* Ta-Nb-Cr-Co compound TaNbCr₂Co₂ (Imm2, orthorhombic): v2-sregTM density of states within about 0.2 eV of the Fermi level 1.321 states/eV per atom